Simulation summary

Q: What does r²SCAN with semicore states give for a Zn atom (bonded to 3 O at 1.86 to 1.91 Å) in a-InGaZnO4 (low density, 5.24 g/cc) (defect-free, quenched sample 8) (remark: such values missed their lab check; a learned potential made the glass)?
A: The C_Q(⁶⁷Zn) is 56.2 MHz.